Simulation summary

Crystal; Symmetry; Case; Functional; Remark; Result
non-crystalline InGaZnO₄; -; "O atom (bonded to 2 Ga and 1 Zn; to 1 In, 2 Ga and 1 Zn without the defect; 2.75 Å from the defect) at an O vacancy holding one H (charge -1; as H on metal; the missing O was bonded to 1 In, 1 Ga and 1 Zn; nearest metals Zn at 1.7 Å, In at 1.9 Å, Ga at 2.3 Å, Ga at 2.6 Å and Ga at 3.1 Å)"; LAK on r2SCAN geometries; "such values missed their lab check; a learned potential made the glass; it may ionize in a larger cell; metals trap two of the electrons, and in HSE06 such forms are almost never as stable as charge +1"; ¹⁷O NMR quadrupolar coupling parameter C_Q -3.55 MHz
monoclinic HfO2; P21/c; Nb on Hf's site next to S on O's site, charge -1, spin 1, on the O site with 3 Hf at a mean 2.08 Å, about C1 symmetry, nucleus: Nb with 6 O at 2.16 to 2.25 Å and 1 S at 2.34 Å, part of the defect and with the most spin; DD-PBE0 on HSE06 geometries; "transition-metal guests' couplings missed their lab check; much of the isotropic part may be the PAW potential's error; the PAW potential put a test molecule's isotropic part far off; the orbital term is left out, and may be large"; ⁹³Nb Fermi contact hyperfine coupling a_iso -219 MHz
oxidative addition of CH₃OH to Ir(hfac)(CO) in the gas phase, giving IrH(CH₃O)(hfac)(CO); -; hfac: hexafluoroacetylacetonate; ωB97M-V//ωB97X-D3(BJ); -; "Eckart κ(T) for the highest transition state at T = 100 °C 1; Eckart κ(T) for the highest transition state at T = 200 °C 1; Eckart κ(T) for the highest transition state at T = 300 °C 1; Eckart κ(T) for the highest transition state at T = 400 °C 1"
Co/Ir(111) (single Co adatom, 0.25 ML Cl); -; -; transition-state theory on r2SCAN+rVV10; "not checked against measurements; it has partly or wholly broken a bond of the surface; the slab's magnetism may be an artefact; the added element's arrangement is assumed; the prefactor is assumed, and may be tenfold off"; "single-path hopping rate in the most favourable direction at 25 °C 3.7e+07 s⁻¹; single-path hopping rate in the most favourable direction at 100 °C 5.2e+08 s⁻¹; single-path hopping rate in the most favourable direction at 250 °C 1.1e+10 s⁻¹; single-path hopping rate in the most favourable direction at 400 °C 6.8e+10 s⁻¹"